Crystal	Space group	Case	Functional	Result
ZrHfCN	Cm	-	PW91	DOS near E_F (about ±0.2 eV) 0.240 states/eV per atom
orthorhombic platinum silicide	Pnma	under 3 GPa	PBEsol	DOS near E_F (about ±0.2 eV) 0.229 states/eV per atom
Ag4PdCoSn2	Pm	-	PBEsol	DOS near E_F (about ±0.2 eV) 0.581 states/eV per atom; spin polarisation of the electronic states near the Fermi level -31.50 %; max. atomic spin moment m_s 1.098 μ_B
TaNbP2	Pmm2	[100] axis strained uniaxially by -0.5%	PBE	DOS near E_F (about ±0.2 eV) 0.175 states/eV per atom